At the r2SCAN meta-GGA level, the (010) surface of MgZnS2 [Pnma] (9.1 Å film) shows a valence band maximum below the vacuum level of 6.1 eV.
At the r2SCAN meta-GGA level, Mg2Cd2S3Se [Cm] shows a conduction-band effective mass of 0.21 m0.